According to r2SCAN meta-GGA, Mn5B3 [I4/mcm] has a total magnetic moment per atom of 1.08 μ_B/atom.
According to r2SCAN meta-GGA, TbAl4 [Imma] (remark: 4f moments left out) has a total magnetic moment per atom of 0.00 μ_B/atom.
At the r2SCAN meta-GGA level, Sc5SiTe4 [I4/m] (remark: the magnetic order is undecided) shows a total magnetic moment per atom of 0.07 μ_B/atom.
At the r²SCAN+rVV10 level, NaLiAs2S4 [P1] shows a total magnetic moment per atom of 0.00 μ_B/atom.
At the r²SCAN+rVV10 level, CaMgBi [Pnma] shows a total magnetic moment per atom of 0.00 μ_B/atom.
At the GGA-PBEsol level, Sc4Ag3Ga [P4/mmm] shows a total magnetic moment per atom of 0.00 μ_B/atom.
According to r2SCAN meta-GGA, Ga2Se5 [I4/m] has a total magnetic moment per atom of 0.00 μ_B/atom.
At the r²SCAN+U level, NiAl2O4 [Imma] shows a total magnetic moment per atom of 0.00 μ_B/atom.